{"compound": "substitutional As at a Si dangling-bond site with two C and one N back bonds near the nitrided SiO2/4H-SiC(11-20) interface", "system": "Δz = 0.7 Å into 4H-SiC from interface 2", "method": "DFT-r2SCAN", "remark": "one site in one model; one charge is only metastable; the same calculation in HSE06 missed its lab check", "trap energy ET − EV for the +1/0 transition, with EV of 4H-SiC [eV]": -0.23, "trap energy ET − EV for the 0/-1 transition, with EV of 4H-SiC [eV]": 3.47, "trap energy ET − EV for the 0/-2 transition, with EV of 4H-SiC [eV]": 3.40, "trap energy ET − EV for the -1/-2 transition, with EV of 4H-SiC [eV]": 3.34}